crystal, space group, system, experiment, functional, result
YV₂Sn₂, I4/mmm, at the lattice parameters of YV₂Ge₂, -, PBEsol, density of electronic states g(E) within roughly 0.2 eV on either side of the Fermi level 0.447 states/eV per atom
Ta₃Pt₄Cu, Pmmm, -, -, PET-MAD-S 1.6 (machine-learned potential), enthalpy of formation -0.5 eV atom⁻¹
TiFeCoSi, F4̄3m, -, -, r²SCAN, atomic volume 11 Å3/atom
diamond (C), -, -, bulk modulus 433 GPa (diamond), r²SCAN, bulk modulus B_0 451 GPa